Simulation summary

When tetragonal AgBiCr2O8 (I-4) is calculated with HSE06+D3, the formation energy is -1.24 eV/atom.